Simulation summary

amorphous-phase Sc₂O₃, one Kr atom, lowest-energy interstitial site of one cell, centre 0.98 Å from the nearest pristine host atom, shortest contact with the host Kr···O 2.66 Å
functional: rev-vdW-DF2 on r2SCAN+rVV10 geometries
remark: not checked against measurements; a learned potential made the glass; bonds of the glass change
energy of solution from the gas phase (negative if energetically favourable): 2.74 eV

hydroxylated monoclinic HfO2(001), with 7.6 bridging OH per nm², Mo atom (bonded to 6 F, and to O of the surface) of intact adsorbed MoF6, coverage 0.95 per nm²
functional: HSE06 ΔSCF on r2SCAN+rVV10 geometries
remark: its lab check passed, but had no case like this; its calibration, in a metal, may not carry over; at best metastable, as a reacted form is lower; less sure, as electrons probably drifted into a level that the hole pulls down; functionals disagree widely; less sure for a transition metal in a compound
Mo 3d5/2 BE (vs. E_vac of the adsorbate-free surface, one-point calibration to experiment): 241.00 eV

zircon-type ZrSiO₄, lanthanum on the zirconium site, charge +1, spin 1, about C1 symmetry, nucleus: Si with 4 O at 1.60 to 1.65 Å, 1.65 Å from the atom with the most spin
functional: DD-PBE0 on HSE06 geometries
remark: the defect's images may have set the spin's place; the isotropic part lacks core polarization
A_iso(²⁹Si): 12.4 MHz
anisotropic ²⁹Si hyperfine constant b (A∥ = a + 2b): -0.56 MHz

Si on Ga's site with added H near the interface of Al2O3 on cation-terminated In0.5Ga0.5As(001), 3.7 Å below interface 1 on the In₀.₅Ga₀.₅As side, top Al₂O₃/cation-terminated In₀.₅Ga₀.₅As(001) interface
functional: HISS
remark: one site in one model; shallow levels aren't counted; the passivant doesn't stay bonded at the defect; includes a wider rearrangement of the stack
most stable defect charge state with the Fermi energy at the valence-band maximum of In₀.₅Ga₀.₅As: 2 e
q (EF at In₀.₅Ga₀.₅As CBM): 0.00 e

h-BN, complex of a nitrogen-on-boron antisite defect and a boron-on-nitrogen antisite defect, at the measured lattice, charge -1, spin 1/2, about C1 symmetry, nucleus: B with 3 N at 1.38 to 1.45 Å, 2.49 Å from the atom with the most spin
functional: hybrid DFT (HSE06)
remark: this charge is never the stable one; in a test radical the isotropic part was over 25% off the all-electron value
isotropic ¹¹B hyperfine coupling constant: 2.23 MHz
¹¹B anisotropic hyperfine constant b (A∥ = a + 2b): 2.43 MHz

(111)-oriented silicon in which every top surface atom carries one H atom, etch step (*Si)SiH2F + H(g) → *Si• + SiH3F(g) (H• breaking the last Si-Si back bond), A_cell = 1.15 nm²
functional: HSE06-D3(BJ)//r2SCAN+rVV10 with a ωB97M-V cluster correction
remark: r2SCAN+rVV10 missed its lab check on barriers; no saddle was found; semilocal DFT tends to lower or remove radicals' barriers
largest forward energy span between any two states of the reaction profile, including desorption: 0.25 eV

HCOOH* → COOH* + H* on Ru(0001) precovered with 1.3 dmbd nm⁻², 1.59 nm² cell, dmbd: 2,3-dimethylbutadiene
functional: rev-vdW-DF2
remark: this method missed its lab check on clean surfaces' barriers; any barrier to entering the layer is left out
transition-state energy relative to the gas-phase reactant: -0.54 eV

adsorbate-free Mo (110) facet, O atom (bonded to C and Hf) of intact adsorbed Hf(OiPr)4, adsorbate coverage of 0.65 per nm²
functional: r2SCAN on r2SCAN+rVV10 geometries
remark: a charge-transfer final state, so the main line may lie higher
Bader atomic charge q(O) in the core-hole final state, hole charge counted: -0.72 e
ΔN_Bader of the adsorbate (core-hole state minus ground state, overestimates charge transfer): 0.69